Simulation summary

## substitutional nitrogen (N_O) near the interface in an amorphous Al2O3-on-InGaZnO4 stack, both layers amorphous, in the amorphous InGaZnO4, 0.2 Å away from interface 1
r2SCAN results
remark: one site in one model; one charge is only metastable; the glass itself may hold the carrier; includes a wider rearrangement of the stack; the same calculation in HSE06 missed its lab check
trap energy ET − EV for the +2/+1 transition, with respect to the a-InGaZnO4 valence band: 1.69 eV

## defect complex of an oxygen vacancy and an added sulfur atom near the a-SiO2/a-InGaZnO4 heterointerface (model 2), in the amorphous InGaZnO4, 1.3 Å away from interface 2
HSE06 results
remark: one site in one model; the glass itself may hold the carrier; includes a wider rearrangement of the stack; its depth differs with its charge; this method missed its lab check
trap energy ET − EV for the +2/0 transition, with respect to the a-InGaZnO4 valence band: 1.93 eV